compound, case, theory, remark, result
Pd(001) on top of TiO2(100) (rutile structure), -, r2SCAN+rVV10, -, interlayer distance at the interface 1.78 Å
GaN(0001) contacted by IrTe2, -, r2SCAN, -, interfacial energy 1.27 J/m2
NiSi(010)/Si(001) interface with Al substituted for Si, 0.84×10¹⁴ per cm², r2SCAN, an idealized interface; this method failed its lab check, E(impurity at interface) − E(impurity in bulk Si) -1.50 eV; bulk-to-interface segregation energy ΔE_seg (NiSi bulk reference) -0.15 eV; change in n-type Schottky barrier height (doped − undoped) 0.01 eV
SiC(100) (F-43m) with a cubic MgAu(100) overlayer, -, r2SCAN+rVV10, -, shortest interatomic distance across the interface 2.06 Å
cubic Ir(110) with an α-CaF2(110) overlayer, -, r2SCAN+rVV10, this method missed its lab check, out-of-plane high-frequency dielectric constant of the film 2.21
P-3m1 Mg3Sb2(0001) on F-43m GaP(111)B, -, r2SCAN+rVV10 with HSE06 band edges, -, valence band offset ΔEv (positive if lower in GaP) 0.27 eV; conduction band offset ΔEc (positive if lower in GaP) -1.42 eV
amorphous Zr0.8Hf0.2O2 on a SiGe substrate, -, r2SCAN with hybrid band edges, a learned potential made the glass; this method failed its lab check, electron tunneling barrier 1.478 eV; hole tunneling barrier 3.165 eV
face-centered cubic Pd(111) with a hexagonal Si3N4(0001) overlayer, -, r2SCAN+rVV10, an idealized interface; this method failed its lab check, inverse interfacial capacitance density including ionic relaxation -1.0 m²/F; EOT increase with ions allowed to relax -0.3 Å
4H-SiC(0001) contacted by ScCu, -, r2SCAN with HSE06 band edges, this method failed its lab check, φBn 1.24 eV; φBp 1.89 eV
hexagonal LaBr3(10-11) with a B1 MgO(100) overlayer, -, r2SCAN+rVV10, -, work of separation 0.20 J/m2; shortest interatomic distance across the interface 3.04 Å; interface dipole Δ -0.04 eV
3C-SiC(001) contacted by Ni, -, r2SCAN, -, interfacial energy 1.16 J/m2
cubic CsH(100)/orthorhombic Ca2SnO4(101) heterointerface, -, r2SCAN+rVV10 with HSE06 band edges, -, valence band offset ΔEv (positive if lower in Ca2SnO4) 1.27 eV; conduction band offset ΔEc (positive if lower in Ca2SnO4) 0.01 eV
orthorhombic Ge2ON2(110) with a tetragonal Zr2Si(101) overlayer, -, r2SCAN+rVV10, -, shortest interatomic distance across the interface 1.94 Å; interface dipole Δ -1.59 eV
Sb in place of Ge at the interface of Al(001) on Ge(001), 1.55×10¹⁴ per cm², HSE06, an idealized interface; the same calculation in r2SCAN failed its lab check, change in n-type Schottky barrier height (doped − undoped) -0.03 eV
Bi(0001) on top of MgB-terminated MgB2(10−14) (aluminium diboride type), -, r2SCAN+rVV10, this method failed its lab check, work of separation 0.98 J/m2; adhesion energy Wad (capped at twice the metal's surface energy) 0.62 J/m2; wetting angle θ 0 deg
I4/mcm KN3(100) on P-3m1 PtS2(0001), -, r2SCAN+rVV10, -, work of separation 0.28 J/m2; shortest interatomic distance across the interface 3.13 Å; interface dipole Δ -0.30 eV